First-principles data

Hf2Zr2CuZnGa2 [R3m, no. 160], SL with (m, n) = (4, 4) / SevenNet-0 (machine-learned potential) / heat of formation: -0.37 eV atom⁻¹